HISS gives one added water molecule (whole or as two hydroxyls) in amorphous In-Zn oxide (In:Zn = 1:3) (at a site beside a void where it rests at charge 0 as two hydroxyls, with O bonded to Zn at 1.95 Å, In at 2.12 Å, and O bonded to Zn at 1.94 Å, Zn at 2.03 Å, In at 2.24 Å, Fermi level at the conduction band minimum, against water vapour) (remark: a learned potential made the glass; not checked against measurements, and a related check on crystals missed; without dispersion; one site in one model) an E_form, charge state 0 of -0.83 eV.
rev-vdW-DF2//r2SCAN+rVV10 gives the reaction O-H* + Ru(C6H6)(chd) → O-Ru(chd)(C6H6·H)* (Ru(C6H6)(chd) = (benzene)(1,3-cyclohexadiene)ruthenium) on native oxide of molybdenum, modeled as amorphous MoO3 with 4.1 OH per nm² (1.46 nm² surface unit cell) (remark: not checked against measurements; one patch of a glass that a learned potential made) a ΔE_rxn (separated reactants → adsorbed products) of -1.05 eV.
a mean-field microkinetic model on RPBE//rev-vdW-DF2 (worse than guessing on published processes) predicts that thermal atomic layer deposition of WSi2 from WBr5 followed by Si2H6 on the Si-terminated (112) surface of tetragonal WSi2 (doses: 10 Pa for 2 s then 100 Pa for 10 s, with 5 s purges) (remark: this model missed its lab check; growth from the precursor alone may be false; some by-products' volatility is assumed; saturation is unsure, as dense layers rebuild the surface; no growth of WSi2; that may be false, as this functional puts deposition too far uphill; not yet steady) has a net Si loading per cycle at T = 100 °C of -0.077 atoms/nm² and a net W loading per cycle at T = 100 °C of 0.00 atoms/nm².
rev-vdW-DF2//r2SCAN+rVV10 gives the etch step (*O)3Si(OH) + H2O(g) + NH3(g) → (*O)2Si(OH)2 + *OH + NH3(g) (H2O breaking the Si-O back bond, with NH3 as the proton's relay) on amorphous SiO2 slab terminated with OH at an areal density of 4.1 nm⁻² (initial coordination shell of the reacting Si: 4 O at 1.59, 1.62, 1.64 and 1.65 Å, scissile bond 1.62 Å, supercell area 1.45 nm²) (remark: not checked against measurements; a better way to the gas may need less; one patch of a glass that a learned potential made; one site of one small amorphous model; the surface is metastable, as it has a lower form) a desorption energy of the gas-phase product of 0.81 eV.
transition-state theory on r2SCAN+rVV10 gives the reaction Hf(NMe2)4 → HfC8H24N4(H)* (in which the surface's O-H bond parts, with what it took from the surface in brackets; Hf(NMe2)4 = tetrakis(dimethylamido)hafnium) at a full inhibitor layer of methanethiol (bound by MeSH + OH* → CH3S* + H2O; 3.3 per nm²), less one molecule per cell, on a-HfO2 slab with 6.7 surface OH per nm² (at a gas pressure of 10 Pa, in a 1.19 nm² simulation cell) (remark: not checked against measurements; one patch of a glass that a learned potential made; the product can fall back, so it assumes a further step that takes 1 s; with estimated vibrations) a log₁₀ of the net reaction rate per surface site (s⁻¹) at 150 °C, side reactions ignored of -0.4, a log₁₀ of the net reaction rate per surface site (s⁻¹) at 250 °C, side reactions ignored of -4.3 and a log₁₀ of the net reaction rate per surface site (s⁻¹) at 350 °C, side reactions ignored of -7.0.
DFT-r2SCAN gives oxygen-site hydrogen in fluorite CeO2 (remark: this charge state isn't settled) a nearest-neighbor H-Ce distance (charge state 0) of 2.41 Å and an off-centre displacement of the H atom at charge 0 of 0.07 Å.
ωB97M-V//PBE0-D3(BJ) predicts that the gas-phase reaction Pd(thd)2 → Pd(thd) + thd (thd: 2,2,6,6-tetramethyl-3,5-heptanedionato) (remark: not checked against measurements) has a bond dissociation enthalpy (BDE) at 298 K of 341.7 kJ/mol, a reaction Gibbs free energy at 298 K and 1 bar of 265 kJ/mol, a reaction Gibbs free energy at 500 K and 1 bar of 210 kJ/mol and a reaction Gibbs free energy at 700 K and 1 bar of 157 kJ/mol.
binary-encounter-Bethe (BEB) theory on Hartree-Fock orbitals with an ωB97M-V threshold predicts that gaseous CI3 (name: triiodomethyl radical) (remark: not checked against measurements) has a total electron ionization (EI) cross-section maximum of 17.1 Å² and a position of the maximum in the electron ionisation cross-section of 56 eV.
HSE06 on r2SCAN geometries predicts that an In atom (with a share of the trapped electrons; neighbours O at 2.15, 2.20, 2.26, 2.37 and 2.51 Å; nearest metal Ga at 2.81 Å; 1.71 Å from the defect) at an O vacancy holding one H (charge -1; as H on metal; the missing O was bonded to 3 In and 1 Zn; nearest metals Ga at 1.7 Å, In at 1.7 Å, In at 2.5 Å, In at 2.9 Å and Zn at 3.2 Å) in a-In–Ga–Zn–O with cation ratio In:Ga:Zn = 4:1:1 (remark: such values missed their lab check, which had only other elements; a learned potential made the glass; metals trap two of the electrons, and in HSE06 such forms are almost never as stable as charge +1) has a ¹¹⁵In quadrupolar coupling constant C_Q of -205 MHz and a quadrupolar asymmetry of 0.31.
DFT-HSE06 gives Re on W's site beside O on Se's site in free-standing monolayer 2H-WSe2 (remark: such sites, shapes and spins missed their lab check) a total spin moment, charge state +1 of 0.0 μ_B, a Re–O bond length to the nearest neighbor (q = +1) of 2.07 Å, a Bader charge on Re (q = +1) of 0.86 e, an O–W bond length to the nearest neighbor (q = +1) of 2.05 Å, a Bader charge on O (q = +1) of -1.12 e and a total spin moment, charge state 0 of 1 μ_B.
rev-vdW-DF2 predicts that an ordered monolayer of the thiol C18H38S (R-SH → RS* + H*, R = octadecyl, H* on a surface anion) on bare rutile SnO2(110) (Γ = 3.11 molecules nm⁻², 2/cell) (remark: sensitive to the slab's thickness) has a number of gauche defects in the tails of 0 per cell, an average number of bonds anchoring the adsorbate to the surface of 1 per molecule and a mean bond length between adsorbate S and surface Sn of 2.50 Å.
ωB97X-D3(BJ) predicts that gaseous SiH2(nBu) (name: butyldihydridosilicon) has a zero-point energy correction of 3.770 eV.
PBE0-D3(BJ)/SMD//B3LYP-D4 with no outer waters predicts that the aqueous equilibrium [Cu(NH3)4(H2O)2]²⁺ + NH3 ⇌ [Cu(NH3)5]²⁺ + 2 H2O (remark: the same calculation in ωB97M-V/SMD missed its lab check; the method's mean absolute error on like measurements is 8.8 log units) has a log stability constant (log₁₀ K) at 25 °C of 3.4.
r2SCAN+rVV10 gives HBr adsorbed on bare bixbyite-structured In2O3(111) (non-dissociative adsorption, θ = 0.56 nm⁻²) (remark: at best metastable, as a reacted form is lower in r2SCAN+rVV10) a shortest bond from adsorbate Br to surface In of 3.25 Å and a largest Br-H bond length change upon adsorption of 0.010 Å.
rev-vdW-DF2 predicts that the surface reaction SiH3N(CH3)2(a) → SiH2N(CH3)2(a) + H(a) on the Si termination of TiSi(210) (unit cell axes b < c < a) (remark: this method missed its lab check) has a barrier height from the adsorbed reactant to the transition state of 0.08 eV and a transition-state energy relative to the gas-phase reactant of -1.57 eV.
scalar-relativistic MP2 gives a single gas-phase pair of neutral B and Re atoms (lowest-energy state found, with respect to the isolated atoms) (remark: not checked against measurements) a potential energy of interaction with the atoms 0.5 Å apart of 581.4 eV and a potential energy of interaction with the atoms 0.6 Å apart of 325.3 eV.
rev-vdW-DF2 gives the saddle-point configuration for an inward O hop at the Si-terminated TaSi2(10-12) surface (θ_O = 1.0 atoms/nm², between the lowest surface minimum and the lowest subsurface minimum at depth ≤ 2.15 Å) a height of the oxygen atom over the uppermost atoms of the pristine surface of -1.77 Å, a d_min(O–Si) of 1.68 Å, a d_min(O–Ta) of 2.05 Å and a net charge on oxygen (Bader partitioning) of -1.57 e.
r2SCAN+rVV10 predicts that the reaction Mo(NtBu)2(NMe2)* + H2 → MoH(NtBu)2* + HNMe2 on amorphous Al2O3 with 7.2 OH per nm², carrying the product of O-H* + Mo(NtBu)2(NMe2)2 → O-Mo(NtBu)2(NMe2)* + HNMe2 (2.22 nm² cell) (remark: not checked against measurements; one patch of a glass that a learned potential made; the precursor's own reaction is doubtful; the slab has a lower form) has an activation barrier relative to the adsorbed state of 1.28 eV, an apparent activation energy relative to the separated reactants of 1.20 eV, a ΔE_rxn (separated reactants → adsorbed products) of 0.11 eV, a ΔE_rxn (separated reactants → separated products) of 1.35 eV and a desorption energy of the gaseous by-product of 1.24 eV.
HSE06 on r2SCAN geometries gives a Zn atom (bonded to 4 O; 3.63 Å from the defect) at interstitial H (charge +1; as a hydroxyl; nearest metals Ga at 2.5 Å, Zn at 2.5 Å, Zn at 2.7 Å, Ga at 2.8 Å and Ga at 3.0 Å) in InGaZnO4 in the amorphous phase (remark: such values missed their lab check; a learned potential made the glass; includes a lasting rearrangement of the glass; the sign means little, as η is near 1) a ⁶⁷Zn quadrupolar coupling constant C_Q of -20.2 MHz.
r2SCAN+rVV10//rev-vdW-DF2 gives the decomposition of TiF3* to TiF2* + F* over silicon-terminated C54 TiSi2(111) with additional preadsorbed silicon (8.8 atoms/nm²) (1.36 nm² surface supercell) (remark: the same calculation in rev-vdW-DF2 missed its lab check on clean surfaces' barriers) a barrier height from the adsorbed reactant to the transition state of 0.49 eV, a transition-state energy relative to the separately adsorbed products of 0.68 eV and a transition-state destabilization relative to the clean surface, both energies referenced to the gas (positive = less stable) of -0.01 eV.
rev-vdW-DF2 gives N adlayer on IrSi(011) with Si termination, indexed with b < a < c (1.57 nm² surface supercell) (remark: the surface itself rearranges; the thin slab's top layer has slid) a Φ(θ = 10.8 nm⁻²) of 5.53 eV and a mean Bader partial charge summed over each adsorbate, at 10.8 adsorbates per square nanometer of -1.72 e.
B2GP-PLYP-D3(BJ)//ωB97X-D3(BJ) predicts that dissociative electron capture by gaseous GeBrI3 to give GeI3⁻ and atomic bromine (remark: not checked against measurements) has a thermodynamic threshold energy at 0 K of -0.76 eV.
r2SCAN on r2SCAN+rVV10 geometries gives a C atom (bonded to 3 H and C) of intact adsorbed MeCHO on Co(0001) (clean surface) (coverage = 1.19/nm2) a ground-state QTAIM charge of C of 0.00 e, a Bader charge of C with the core hole (hole charge included) of -1.12 e and a Bader electron gain ΔN of the adsorbate in response to core ionization (overestimates the transferred charge) of 0.59.
DFT-HSE06 gives vanadium on Mo's site beside a vacancy of S in free-standing monolayer 2H-MoS2 (remark: a hybrid suits the metal reservoir poorly; a lower bound, as the guest's own compounds aren't counted; not checked against measurements) a defect formation energy in the neutral charge state, Mo-rich limit, bulk bcc V as the V reservoir of 1.30 eV and a defect formation energy in the neutral charge state, S-rich limit, bulk bcc V as the V reservoir of -0.16 eV.
ωB97M-V//PBE0-D3(BJ) predicts that the gas-phase reaction CF3CHO → CF3CO + H (remark: not checked against measurements) has a reaction enthalpy at 298 K of 384.6 kJ/mol.
r2SCAN+rVV10 predicts that CH4/graphene (one molecule, free-standing sheet, one C6 ring missing, 6 rim C replaced by O) (at the transition state for permeation) has a 7th highest harmonic vibrational frequency of the guest with the sheet fixed of 1343 cm⁻¹, a 8th highest harmonic vibrational frequency of the guest with the sheet fixed of 1324 cm⁻¹, a 9th highest harmonic vibrational frequency of the guest with the sheet fixed of 1322 cm⁻¹, a 10th highest harmonic vibrational frequency of the guest with the sheet fixed of 395 cm⁻¹, a 11th highest harmonic vibrational frequency of the guest with the sheet fixed of 375 cm⁻¹ and a 12th highest harmonic vibrational frequency of the guest with the sheet fixed of 193 cm⁻¹.
LAK on r2SCAN geometries predicts that an O atom (bonded to 3 In and 1 Ga; 3.30 Å from the defect) at interstitial H (charge -1; as H on metal; nearest metals Zn at 1.7 Å, Ga at 1.9 Å, Zn at 2.6 Å, Ga at 2.9 Å and In at 3.0 Å) in amorphous In-Ga-Zn oxide (In:Ga:Zn = 1:2:1) (remark: such values missed their lab check; a learned potential made the glass; usually not the lowest form at this charge; includes a lasting rearrangement of the glass) has an electric quadrupole coupling constant C_Q of the O-17 nucleus of -2.97 MHz.
ωB97M-V//ωB97X-D3(BJ) gives the gas-phase dissociation Nb(NMe2)⁺ → Nb + NMe2⁺ (remark: not checked against measurements; a ground state's spin is unsure; the ion is taken intact, though it has a lower isomer) a dissociation energy (T = 0 K) of 6.22 eV.
r2SCAN with HSE06 band edges predicts that silicon-site germanium in beta-Si3N4 (optimal growth conditions for doping, Ge at 0 eV and Si at -1.6 eV on a chemical-potential scale where the pure elements are 0) (remark: not checked against measurements) has a formation energy in the 0 charge state with the Fermi level at the valence band maximum of 1.10 eV, a formation energy in the -1 charge state with the Fermi level at the valence band maximum of 6.67 eV, a formation energy in the -2 charge state with the Fermi level at the valence band maximum of 10.46 eV and a midgap formation energy of 1.10 eV.
ωB97X-D3(BJ) gives the reactant complex of the gas-phase oxidative addition Rh(C2H4)(acac) + H2O → RhH(C2H4)(acac)(OH) (singlet; acac: acetylacetonate) an interatomic distance R(O-H) for the bond cleaved during the reaction of 0.97 Å, a MBO of the O–H bond that breaks in the reaction of 0.95, a rhodium–oxygen distance for the bond that the reaction forms of 2.15 Å, a Rh–O Mayer BO (bond made in the reaction) of 0.38, a rhodium–hydrogen distance for the bond that the reaction forms of 2.47 Å and a Rh–H Mayer BO (bond made in the reaction) of 0.00.
r2SCAN+rVV10//rev-vdW-DF2 gives CH3NC(CH2)NCH3 on MnP-type RhSi(011), Si-terminated, in the b < a < c axis setting (remark: the same calculation in rev-vdW-DF2 missed its lab check) a formation energy w.r.t. CH4(g) + NH3(g) + H2(g) of 4.07 eV.
r2SCAN on r2SCAN+rVV10 geometries predicts that a Mo atom (in C5MoO5; bonded to 5 C, and to 2 Mo of the surface) of the adsorbed product of the step Mo(CO)6 → Mo(CO)5* + CO* on Mo(110) (clean surface) (coverage = 0.89/nm2) (remark: the product may have lower forms) has a ground-state QTAIM charge of Mo of 1.15 e, a Bader charge of Mo with the core hole (hole charge included) of 0.75 e and a Bader electron gain ΔN of the adsorbate in response to core ionization (overestimates the transferred charge) of 1.04.